NbLaSi3(11-20) (P63/mmc) (thickness t = 9.3 Å) was studied in PBEsol, where its calculated bandgap energy equals 0.00 eV. Within N12, InPd2Sb(001) (P21/c) (thickness t = 15.4 Å) is found to have a calculated bandgap energy of 0.00 eV.